We ran PBE on tetragonal Fe2 Si5 in P4/mmm, no. 123 (-3% biaxial strain in the (001) plane) and found that its lattice strain Δd/d0 of the (001) planes is 1.334 %. We ran PBE on tetragonal ordered Hf0.75Zr0.25O2 in I-42m, no. 121 (+2% biaxial strain in the (001) plane) and found that its lattice strain Δd/d0 of the (001) planes is -0.725 %. When tetragonal ordered In0.5Al0.5P in P-4m2, no. 115 (+0.5% biaxial strain in the (001) plane) is calculated with PBE, the lattice strain Δd/d0 of the (001) planes is -0.521 %. When tetragonal Co1 Ni4 Si10 in I4/mmm, no. 139 (+1% biaxial strain in the (001) plane) is calculated with PBE, the lattice strain Δd/d0 of the (001) planes is -1.404 %. When tetragonal Al1 O6 Pb2 Ta1 in P4/mmm, no. 123 (+1% biaxial strain in the (001) plane) is calculated with PBE, the lattice strain Δd/d0 of the (001) planes is -0.806 %. We ran r2SCAN on PdAuAg6 in P4/mmm (-2.4% biaxial strain in the (001) plane) and found that its lattice strain Δd/d0 of the (001) planes is 3.403 %. We ran PBEsol on tetragonal Ba4 O12 Sn1 Zr3 in P4/mmm, no. 123 (-1% biaxial strain in the (001) plane) and found that its lattice strain Δd/d0 of the (001) planes is 0.551 %. When tetragonal O6 Ru1 Sr2 Ti1 in I4/m, no. 87 (+0.8% biaxial strain in the (001) plane) is calculated with PBE, the lattice strain Δd/d0 of the (001) planes is -0.583 %. When tetragonal Ba1 Nb2 O6 Sr1 in P4/mmm, no. 123 (-0.75% biaxial strain in the (001) plane) is calculated with PBEsol, the lattice strain Δd/d0 of the (001) planes is 0.518 %. We ran PBE on tetragonal ordered Ga0.5Al0.5P in P-4m2, no. 115 (-0.5% biaxial strain in the (001) plane) and found that its lattice strain Δd/d0 of the (001) planes is 0.462 %. When MnS in I-4m2 (+2% biaxial strain in the (001) plane) is calculated with PBE, the lattice strain Δd/d0 of the (001) planes is -2.619 %. When tetragonal Fe13 Mn3 in P4/mmm, no. 123 (-1.5% biaxial strain in the (001) plane) is calculated with PBEsol, the lattice strain Δd/d0 of the (001) planes is 1.876 %. We ran PBEsol on K2NiF4-type distrontium stannate in I4/mmm, no. 139 (+1% biaxial strain in the (001) plane) and found that its lattice strain Δd/d0 of the (001) planes is -0.626 %. When tetragonal Co1 Ga5 Y1 in P4/mmm, no. 123 (+1.5% biaxial strain in the (001) plane) is calculated with PBE, the lattice strain Δd/d0 of the (001) planes is -0.854 %. We ran PBEsol on ZrO2 in P42/nmc (+2.4% biaxial strain in the (001) plane) and found that its lattice strain Δd/d0 of the (001) planes is -0.887 %. We ran PBEsol on rutile germanium(IV) oxide (-1% biaxial strain in the (001) plane) and found that its lattice strain Δd/d0 of the (001) planes is 0.660 %. We ran PBE on LiBe2SiGe in P4/nmm (-1% biaxial strain in the (001) plane) and found that its lattice strain Δd/d0 of the (001) planes is 0.321 %. We ran PBEsol on tetragonal NaBiS2 (sodium bismuth disulfide) in I41/amd, no. 141 (+1% biaxial strain in the (001) plane) and found that its lattice strain Δd/d0 of the (001) planes is -0.407 %. When tetragonal H2 Hf2 Pd1 in I4/mmm, no. 139 (+3% biaxial strain in the (001) plane) is calculated with PBE, the lattice strain Δd/d0 of the (001) planes is -4.521 %. We ran PBE on CuAu-ordered In0.5Ga0.5P (-1.5% biaxial strain in the (001) plane) and found that its lattice strain Δd/d0 of the (001) planes is 1.411 %. We ran PBE on tetragonal C1 Hf1 N1 V1 in P4/mmm, no. 123 (+1% biaxial strain in the (001) plane) and found that its lattice strain Δd/d0 of the (001) planes is -0.311 %. We ran PBEsol on scheelite lanthanum orthoniobate (-3% biaxial strain in the (001) plane) and found that its lattice strain Δd/d0 of the (001) planes is 2.977 %. We ran PBEsol on tetragonal Ba1 O6 Sr1 Zr2 in P4/mmm, no. 123 (+2% biaxial strain in the (001) plane) and found that its lattice strain Δd/d0 of the (001) planes is -0.890 %. When HfTi2VO8 in P-4m2 (+1.2% biaxial strain in the (001) plane) is calculated with PBEsol, the lattice strain Δd/d0 of the (001) planes is -1.600 %.